Computed values

With r²SCAN+rVV10, we obtain for OH-terminated amorphous InGaZnO4 (restructured, HCl uptake of 5.2 molecules nm⁻²) (1.16 nm² cell) (remark: a rebuilt layer, which a real surface needn't reach; from a provisional projection; one patch of a glass that a learned potential made) a mean ICOHP of the intact back bonds to Ga, In, Zn before the modification (surface O bonded to 1 H of the added atoms) of -4.92 eV and a mean ICOHP of the intact back bonds to Ga, In, Zn after the modification (surface O bonded to 1 H of the added atoms) of -3.99 eV.